Simulation summary

Calculations on Ag$_\text{Sn}^{0}$ in cubic Li$_{2}$AgSn (space group Fm$\bar{3}$m, No. 225) (32-atom supercell) with PBEsol yield a DOS near E$_{F}$ (about ±0.4 eV) of 0.296 states/eV per atom. With LDA, we obtain for S$_\text{C}$ (site 1 of 4) in tetragonal ordered Hf$_{0.875}$Zr$_{0.125}$C (space group P4/mmm, No. 123) (12.5% S doping) a DOS near E$_{F}$ (about ±0.4 eV) of 0.198 states/eV per atom.